LAK on r2SCAN geometries gives an O atom (bonded to 1 In and 2 Ga; to 1 In, 1 Ga and 1 Zn without the defect; 1.76 Å from the defect) at an O vacancy (charge 0; the missing O was bonded to 2 In, 1 Ga and 1 Zn; nearest metals Ga at 2.0 Å, Zn at 2.5 Å, In at 2.6 Å, In at 2.9 Å and Zn at 3.3 Å) in amorphous InGaZnO4 of low density (4.75 g/cm³) (remark: such values missed their lab check; a learned potential made the glass; the sign means little, as η is near 1) a NQCC C_Q for ¹⁷O of 5.21 MHz.